DFT results

1. PbSn₄GeSi₂ in I-4: PET-OMat-S (machine-learned potential) E_form 0.15 eV/atom
2. BaAg2GeSSe3 in P1: hybrid DFT (HSE06) E_form -0.86 eV/atom